Within HSE06, Mn(OH)F in R3m is found to have a largest unsigned sphere-projected magnetic moment among manganese sites of 4.23 Bohr magnetons.
Within HSE06, C4N5S3 in P-1 is found to have a largest unsigned sphere-projected magnetic moment among nitrogen sites of 0.26 Bohr magnetons.